First-principles data

- clean GaN(10-10) surface, surface N atom (bonded to 3 Ga, and to O of the adsorbate; 0.1 Å below the adsorbate-free surface's top heavy atom) beside reacted RuO4 (split into O3Ru (on Ga and N) and O (on Ga)), adsorbate coverage of 1.01 per nm²: HSE06 ΔSCF on r2SCAN+rVV10 geometries (remark: its lab check passed, but had no case like this; other products may be lower; less sure, as electrons probably drifted into a level that the hole pulls down) N 1s core ionization energy (relative to the vacuum level of the surface with no adsorbate, calibrated using one experimental peak) 403.73 eV, E_B(N 1s) − E_B(substrate N 1s) 1.94 eV
- clean AlN(10-10) surface, N atom (in H7NSi3; bonded to 3 Si) of reacted trisilylamine (split into H7NSi3 (on N) and 2 × H (on Al)), adsorbate coverage of 1.08 per nm²: HSE06 ΔSCF on r2SCAN+rVV10 geometries (remark: its lab check passed, but had no case like this; other products may be lower) N 1s core ionization energy (relative to the vacuum level of the surface with no adsorbate, calibrated using one experimental peak) 403.03 eV, E_B(N 1s) − E_B(substrate N 1s) 1.90 eV
- β-Si₃N₄(0001) slab terminated by 6.0 OH and 6.0 NH per square nanometer of surface, surface N atom (bonded to H and Si, and to O of the adsorbate; donating an H bond to O; 1.3 Å below the adsorbate-free surface's top heavy atom) beside adsorbed atomic O, adsorbate coverage of 0.67 per nm²: r2SCAN ΔSCF on r2SCAN+rVV10 geometries (remark: its lab check passed, but had no case like this; the surface is metastable, as it has a lower form; a bond of the surface opens) N 1s core ionization energy (relative to the vacuum level of the surface with no adsorbate, calibrated using one experimental peak) 405.37 eV, E_B(N 1s) − E_B(substrate N 1s) 2.54 eV, initial-state term of ΔE_B(N 1s) relative to the substrate line 1.99 eV, final-state component of the N 1s CLS (referenced to the substrate line) 0.55 eV
- clean TiN(100) surface, surface N atom (bonded to 5 Ti, and to Ti of the adsorbate; level with the adsorbate-free surface's top heavy atom) beside the adsorbed product of the step TiCl3* → TiCl2* + Cl* (earlier: TiCl4 dissociates at its bond to Cl), adsorbate coverage of 0.86 per nm²: r2SCAN ΔSCF on r2SCAN+rVV10 geometries (remark: its lab check passed, but had no case like this; the product may have lower forms) N 1s binding energy (referenced to the Fermi level, calibrated to one measured line) 397.39 eV, E_B(N 1s) − E_B(substrate N 1s) 0.17 eV, initial-state term of ΔE_B(N 1s) relative to the substrate line 0.06 eV, final-state component of the N 1s CLS (referenced to the substrate line) 0.11 eV
- bare TiO₂ anatase (101) surface, N atom (bonded to 3 F, and to Ti of the surface) of intact adsorbed NF3, adsorbate coverage of 0.86 per nm²: HSE06 ΔSCF on r2SCAN+rVV10 geometries (remark: its lab check passed, but had no case like this; at best metastable, as a reacted form is lower; less sure, as electrons probably drifted into a level that the hole pulls down) N 1s core ionization energy (relative to the vacuum level of the surface with no adsorbate, calibrated using one experimental peak) 413.73 eV
- dimerized (100) surface of Si₀.₅Ge₀.₅ with (2×1) periodicity and one chlorine atom adsorbed on each dimer atom, N atom (bonded to 2 C and Hf, and to Si of the surface) of intact adsorbed Hf(NMe2)4, adsorbate coverage of 0.82 per nm²: PBEsol ΔSCF on r2SCAN+rVV10 geometries (remark: its lab check passed, but had no case like this; one random arrangement of the alloy; at best metastable, as a reacted form is lower) N 1s core ionization energy (relative to the vacuum level of the surface with no adsorbate, calibrated using one experimental peak) 404.70 eV
- clean Mo(110), N atom (bonded to 2 C and Hf; one of 2 alike) of intact adsorbed HfCp(NMe2)3, adsorbate coverage of 0.89 per nm²: PBEsol ΔSCF on r2SCAN+rVV10 geometries (remark: its lab check passed, but had no case like this; partly dissociated, with a bond stretched by over 18%) N 1s binding energy (referenced to the Fermi level, calibrated to one measured line) 398.05 eV
- HfO₂(001) (monoclinic, hydroxylated, bridging OH at 7.6 nm⁻²), N atom (bonded to 2 C and Hf; one of 2 alike) of intact adsorbed HfCp(NMe2)3, adsorbate coverage of 0.95 per nm²: r2SCAN ΔSCF on r2SCAN+rVV10 geometries (remark: its lab check passed, but had no case like this; partly dissociated, with a bond stretched by over 18%; at best metastable, as a reacted form is lower) N 1s core ionization energy (relative to the vacuum level of the surface with no adsorbate, calibrated using one experimental peak) 402.45 eV
- hydroxylated α-Al₂O₃(0001) termination with 15.3 μ-OH/nm², N atom (in a molecule with no bond to the surface; bonded to C and W; one of 2 alike) of intact adsorbed W(NtBu)2(NMe2)2, adsorbate coverage of 0.73 per nm²: r2SCAN ΔSCF on r2SCAN+rVV10 geometries (remark: its lab check passed, but had no case like this) N 1s core ionization energy (relative to the vacuum level of the surface with no adsorbate, calibrated using one experimental peak) 401.44 eV
- α-cristobalite SiO₂ (101) with silanol number α_OH = 4.9 nm⁻² (single silanols), N atom (in C4H12NO3Si; bonded to 2 C and Si; accepting an H bond from O) of the adsorbed product of the step O-SiMe2(NMe2)* + O3 → O-SiMe(NMe2)(OOOMe)* (earlier: SiMe2(NMe2)2 binds at O-H and loses NMe2 as HNMe2), adsorbate coverage of 0.61 per nm²: PBEsol ΔSCF on r2SCAN+rVV10 geometries (remark: its lab check passed, but had no case like this; the product may have lower forms) N 1s core ionization energy (relative to the vacuum level of the surface with no adsorbate, calibrated using one experimental peak) 404.65 eV
- silicon (100) surface in the 2×1 reconstruction with one chlorine atom bonded to each dimer atom, N atom (in C6H18AlN3; bonded to 2 C and Al; one of 2 alike) of reacted Al(NMe2)3 (turned into C6H18AlClN3 (with Cl from the slab, on Si)), adsorbate coverage of 0.85 per nm²: HSE06 ΔSCF on r2SCAN+rVV10 geometries (remark: its lab check passed, but had no case like this; other products may be lower) N 1s core ionization energy (relative to the vacuum level of the surface with no adsorbate, calibrated using one experimental peak) 402.23 eV
- germanium (100) surface in the 2×1 reconstruction with one hydrogen atom bonded to each dimer atom, N atom (in F2N; bonded to 2 F, and to Ge of the surface) of reacted NF3 (split into F2N (on Ge) and F (on Ge)), adsorbate coverage of 0.78 per nm²: PBEsol ΔSCF on r2SCAN+rVV10 geometries (remark: other products may be lower; less sure, as electrons probably drifted into a level that the hole pulls down) N 1s core ionization energy (relative to the vacuum level of the surface with no adsorbate, calibrated using one experimental peak) 406.40 eV
- Ru(0001) with 1 ML of H in fcc sites, N atom (in C12H33HfN4, which has no bond to the surface; bonded to 2 C and Hf; one of 3 alike) of reacted Hf(NEtMe)4 (turned into C12H33HfN4 (with H from the slab, with no bond to the surface)), adsorbate coverage of 0.63 per nm²: r2SCAN ΔSCF on r2SCAN+rVV10 geometries (remark: its lab check passed, but had no case like this; other products may be lower; the hole is probably overscreened in this small cell) N 1s binding energy (referenced to the Fermi level, calibrated to one measured line) 398.91 eV
- clean Pt(111), N atom (bonded to 2 C and Hf; one of 2 alike) of intact adsorbed Hf(NMe2)4, adsorbate coverage of 0.94 per nm²: PBEsol ΔSCF on r2SCAN+rVV10 geometries (remark: its lab check passed, but had no case like this) N 1s binding energy (referenced to the Fermi level, calibrated to one measured line) 397.56 eV
- clean, distorted cubic TaN(100) surface, N atom (bonded to 2 C and Ta; one of 3 alike) of intact adsorbed Ta(NMe2)5, adsorbate coverage of 0.65 per nm²: RPBE ΔSCF on r2SCAN+rVV10 geometries (remark: its lab check passed, but had no case like this; the thin slab distorts; the surface is metastable, as it has a lower form; partly dissociated, with a bond stretched by over 18%; the slab is probably too thin, so it may be 0.4 eV off; the hole is probably overscreened in this small cell; a charge-transfer final state, so the main line may lie higher) N 1s binding energy (referenced to the Fermi level, calibrated to one measured line) 398.64 eV, E_B(N 1s) − E_B(substrate N 1s) 0.19 eV
- ZrO₂(-111) (monoclinic, hydroxylated, bridging OH at 4.5 nm⁻²), N atom (bonded to 2 C and Hf, and to Zr of the surface; one of 2 alike) of intact adsorbed Hf(NMe2)4, adsorbate coverage of 0.75 per nm²: r2SCAN ΔSCF on r2SCAN+rVV10 geometries (remark: its lab check passed, but had no case like this; a bond of the surface opens) N 1s core ionization energy (relative to the vacuum level of the surface with no adsorbate, calibrated using one experimental peak) 402.41 eV
- clean W(110), N atom (bonded to 2 C and Zr, and to W of the surface; one of 2 alike) of intact adsorbed ZrCp(NMe2)3, adsorbate coverage of 0.88 per nm²: r2SCAN ΔSCF on r2SCAN+rVV10 geometries (remark: its lab check passed, but had no case like this; partly dissociated, with a bond stretched by over 18%) N 1s binding energy (referenced to the Fermi level, calibrated to one measured line) 398.68 eV